First-principles data

* SiMe3(OH) adsorbed on hydroxylated anatase TiO2(001), with 4.7 terminal OH per nm², coverage 0.78 per nm², intact: ωB97M-V//r2SCAN+rVV10 (remark: not checked against measurements; the real surface's reconstruction is left out) adsorption energy (negative if bound) -0.92 eV
* amorphous HfO2 with 6.7 OH per nm², Hf atom (bonded to 3 N and 5 C, and to O of the surface) of intact adsorbed HfCp(NMe2)3, coverage 0.84 per nm²: PBEsol ΔSCF on r2SCAN+rVV10 geometries (remark: its lab check passed, but had no case like this; one small patch, and a learned potential made the glass; at best metastable, as a reacted form is lower; a bond of the surface opens; less sure for a transition metal in a compound) core-level Hf 4f7/2 binding-energy shift (relative to the substrate's own line) 0.06 eV
* the first transition state in the aqueous cleavage of the Si-H bond of Si(OSiH3)(SiH3)2-H (a cluster model of silicon's native oxide) by water, 3 further explicit waters, in pure water, associative path; at this point: Si-O forms and 2 H transfers: B3LYP-D4/C-PCM Si-H distance (bond to the leaving group) 1.488 Å, magnitude of the imaginary frequency 400 cm-1, Si-O distance (forming bond) 1.880 Å, angle between the forming bond and the bond to the leaving group 90 degrees
* amorphous In-Ga-Zn oxide (In:Ga:Zn = 5:1:3), O atom (bonded to 2 In and 2 Zn; 3.08 Å from the defect) at interstitial H (charge -1; as H on metal; nearest metals In at 1.8 Å, In at 2.1 Å, Zn at 2.3 Å, In at 3.2 Å and In at 3.3 Å): r²SCAN (remark: such values missed their lab check; a learned potential made the glass; usually not the lowest form at this charge; includes a lasting rearrangement of the glass) quadrupole coupling C_Q of ¹⁷O 1.32 MHz, field-gradient asymmetry η 0.53
* wurtzite BeO (P63mc): PBEsol (partly with r2SCAN force constants) + Boltzmann transport (3- and 4-phonon and isotope scattering) (remark: not checked against measurements) lattice thermal conductivity at 300 K (perpendicular to c) 367 W/(m K), lattice thermal conductivity at 300 K (along c) 379 W/(m K); vs experiment: thermal conductivity 2.5 W/(cm K) (approximate)
* boron nitride (F-43m), C-on-B substitution (C_B), charge-neutral paramagnetic centers with 1 unpaired electron, N_def = 1×10^20 cm^-3: PBEsol (partly with r2SCAN force constants) + T-matrix and Boltzmann transport (remark: the same calculation in r2SCAN missed its lab check; leaves out scattering by the defect's spin or reorientation) lattice thermal conductivity at 300 K (free paths limited by boundaries to 20 nm) 63.2 W/(m K), lattice thermal conductivity at 300 K (free paths limited by boundaries to 100 nm) 177 W/(m K), lattice thermal conductivity at 300 K (free paths limited by boundaries to 1000 nm) 392 W/(m K)
* InGaZnO4 (amorphous), Ga atom (bonded to 4 O; 3.86 Å from the defect) at an O vacancy holding one H (charge -1; as H on metal; the missing O was bonded to 1 Ga and 2 Zn; nearest metals Ga at 1.8 Å, Zn at 2.1 Å, In at 2.5 Å, Zn at 3.0 Å and Zn at 3.4 Å): LAK on r2SCAN geometries (remark: such values missed their lab check; a learned potential made the glass; metals trap two of the electrons, and in HSE06 such forms are almost never as stable as charge +1; includes a lasting rearrangement of the glass; the sign means little, as η is near 1) quadrupole coupling C_Q of ⁷¹Ga 14.4 MHz
* polar orthorhombic (Pca21) ZrO2 with Ti on 6.25% of the cation sites, (001) film at -3% biaxial strain, one quasi-random Zr30Ti2O64 cell, single domain, axis 1 the long one and 3 along the polarization as counted from fluorite: r²SCAN (remark: not checked against measurements; functionals disagree widely) piezoelectric constant e33 -0.35 C/m²